Simulation summary

r2SCAN molecular dynamics predicts that the recoil ejection of HfF5 from the surface of rearranged form of amorphous HfO2 with F, then modified (O replaced by 2 F: 5.0 per nm²) (kick along the outward normal to the group HfF5 as a whole with ligands that it shared with its neighbours, which has 2 Hf-F and 4 F-Hf bonds to the surface and whose Hf lies 1.82 Å below the highest atom, 1.19 nm² cell at 0 K, one trajectory after a recoil of 7.741 eV) (remark: may be off, as the trajectory didn't conserve energy well; a learned potential made the glass) has an angle between the HfF4 velocity and the surface normal at the moment of escape of 31 degrees, a lateral kinetic energy of HfF4 as it clears the surface of 0.17 eV, a rovibrational kinetic energy of HfF4 as it clears the surface of 1.12 eV, a slab kinetic energy as HfF4 clears the surface of 1.45 eV and a greatest atomic displacement in the substrate at the instant the recoiling HfF4 escapes of 2.14 angstrom. optB88-vdW//rev-vdW-DF2 gives adsorbed HI on Al-terminated RuAl(100) carrying 13.0 pre-adsorbed O per nm² (A = 1.07 nm²) (remark: the same calculation in rev-vdW-DF2 missed its lab check on clean surfaces; the surface itself rearranges; the layer rearranges into a lower form than its reference; the layer has a lower arrangement that the search missed; may include a further rebuilding of the surface) a ΔE_ads (negative for stable adsorption) of -0.40 eV and a ΔΔE_ads vs. clean surface (positive = weaker binding) of -0.01 eV.